Calculated properties

- Ag₄Au₄Pt in I4/mmm, #139, (001) face, 8.2 Å thin film: DFT (r2SCAN) (remark: doubtful: the k-mesh, or the interpolation on it, may be too coarse) density of states within about 0.2 eV of the Fermi energy 0.284 states/eV per atom
- PtRh₃ in P4/mmm, #123, (110) face, 7.6 Å thin film: PET-OMat-S (machine-learned potential) γ_surf 2.32 J/m²
- W₂BiAgO₈ in I-4, #82, neutral O self-interstitial (Oᵢ), 24 atoms/cell: DFT (r2SCAN) greatest distance moved by any host atom 1.228 Å
- ZnPdYGe₂ in I-4m2, #119, neutral antisite Zn on the Pd sublattice (Zn(Pd)), 25 atoms/cell: HSEsol density of states within about 0.4 eV of the Fermi energy 0.207 states/eV per atom
- stannite-type ZnCu₂SiS₄, substitutional Cl on the S site (Cl(S)), on 1 of 16 sublattice sites: hybrid DFT (HSE06) (remark: doubtful) substitutional energy 2.16 eV
- TiTa2W3 in P4/mmm, Mo substituting for Ta, 1 in 8: r²SCAN+SOC density of states within about 0.4 eV of the Fermi energy 0.966 states/eV per atom
- Sn₃Au₃CuIn₂ in P3m1, #156: r²SCAN+SOC (remark: doubtful: it includes the strain energy of another functional's geometry) ΔE_f -0.13 eV per atom
- InGa6As3Sb4 in Imm2, neutral Sb vacancy (site 1 of 4), 28-atom cell, from the pure elements: DFT (r2SCAN) defect formation energy 2.25 eV
- Nb₃Te₄ in P6₃/m, #176: MGGAC density of states within about 0.4 eV of the Fermi energy 0.398 states/eV per atom
- Ca2MgRh2 in P4/mbm, (100) surface, 13.9 Å film: DFT (r2SCAN) density of states within about 0.2 eV of the Fermi energy 0.358 states/eV per atom
- Ti₂Zr₂N₃ in C2/m, #12, (001) face, 15.3 Å thin film: DFT (PBEsol) E_vac − E_F 3.54 eV
- PtScY in P-62m, #189: DFT (r2SCAN) ΔE_f -1.05 eV per atom
- IrAsTe in P21/c: HISS+SOC computed bandgap 1.05 eV
- Al₂InAsSb₂ in Imm2, #44: hybrid DFT (HSE06) computed widest DOS gap near the Fermi level E_F 1.541 eV, computed energy gap between occupied and unoccupied states 1.541 eV
- MnSn in P6/mmm, (10-10) surface, 16.9 Å film: HISS net magnetization 1.97 μB per atom
- In₄Au₃La in P4/mmm, #123, substitutional Pd on the Au site (Pd(Au)) (5-fold site), on 1 of 12 sublattice sites: DFT (PBEsol) substitutional energy -0.16 eV